Computed values

Task: estimate the r2SCAN+rVV10 result for a 3-atom tantalum cluster supported on the bare (10-10) surface of wurtzite ZnO (lowest form found, including any reaction with the surface) (remark: may include a change of the surface itself; an atom lies within the surface; it reacts with the surface, and a lower structure may well be missing).
Answer: cluster charge by Bader (QTAIM) partitioning 8.41 e